First-principles data

1. indium phosphide (InP), ε_biax = -2% in the (110) plane: HSE06 calculated Eg (direct) 1.408 eV, strain energy Es 8.939 meV atom⁻¹, mean in-plane stress σ∥ (positive = tensile) -2.816 GPa [expt.: unstrained InP (zincblende, F-43m): band gap 1.34 eV (300 K, direct)]
2. ZnO [P3m1], -1.2% biaxial strain in the (0001) plane: HSE06 perpendicular strain ε⊥ along the (0001) normal 1.010 %
3. Ti3AuN [Pm-3m], +3% biaxial strain in the (001) plane: HSE06 magnetic moment per atom 0.27 μ_B/atom
4. GaBAsSb [Pmm2]: r2SCAN volume 20.5 Å³/atom
5. alpha-iron(III) fluoride: PBEsol+U (remark: not the ground state) magnetic moment per atom 1.25 μ_B/atom
6. cubic ZrRh3 [Pm-3m, cubic], at the lattice parameters of TiRh3: r2SCAN DOS within ~0.2 eV of EF 0.727 states/eV per atom, average vF 5.160 10⁵ m/s, polarization-averaged intraband plasma energy 6.660 eV, direction-averaged ρλ 6.904 10⁻¹⁶ Ω m²
7. monoclinic Al2NP [Cm, monoclinic], uniaxial [100] strain of -3%: PET-OMAD-S (machine-learned potential) volume 14.4 Å³/atom
8. triclinic Mg2Cd2Se3S [P1, triclinic]: PBEsol me* 0.14 m₀
9. rhombohedral PdPtH6 [R-3, rhombohedral]: PBEsol DOS within ~0.2 eV of EF 0.132 states/eV per atom
10. CsRbLi3Br5 [Cm]: LDA volume 27.3 Å³/atom
11. Pb2ZnSeTe2 [I-4m2]: PET-MAD-S 1.6 (machine-learned potential) heat of formation -0.40 eV/atom
12. Ga2AsSb [P3m1], at 2 GPa: GAM volume 27.1 Å³/atom